Simulation summary

According to HSE06, Ga2GeSe (I-42d, No. 122) (at 6 GPa) has a lattice constant a of 5.589 Å, a lattice constant c of 11.30 Å, a density of 5.475 g/cm³, a mean distance to the nearest neighbour of 2.401 Å, a shortest distance from Se to its first shell of neighbours of 2.489 Å and a longest distance from Se to its first shell of neighbours of 2.489 Å. According to r2SCAN, PdTe2 (P-3m1) (-0.75% uniaxial strain along [0001]) has a lattice constant a of 4.074 Å, a lattice constant c of 5.218 Å, a density of 8.006 g/cm³, a mean distance to the nearest neighbour of 2.719 Å, a shortest distance from Te to its first shell of neighbours of 2.719 Å and a longest distance from Te to its first shell of neighbours of 2.719 Å. As measured, unstrained PdTe2 (Cd(OH)2 (C6) type, P-3m1) has a density of 8.3 g/cm³ (single crystal, X-ray density). As measured, unstrained PdTe2 (merenskyite, P-3m1) has a = 4.037, c = 5.132 Å.